Within r2SCAN, tetragonal PdSbO4 (No. 109) is found to have an elongation of the crystal's equilibrium form of 1.61, a Wulff shape flatness of 1, a percentage of total facet area from the dominant form in the equilibrium morphology of 57 %, a weighted surface energy γ̄ (Wulff shape) of 1.071 J m-2, a formation energy of a 5 nm nanoparticle of -0.947 eV/atom and a degree of sphericity of the equilibrium crystal habit of 0.88.
Within r2SCAN+rVV10, monoclinic AgSbTe (No. 12) is found to have a bulk modulus B of 25 GPa.
Within HSE06, SrSn2P2 (R-3m) is found to have a theoretical E_g of 0.1 eV.
Within r2SCAN+rVV10, monoclinic Ca3MoO6 (11-2) (No. 14) is found to have a surface energy σ of 1.2 J m-2.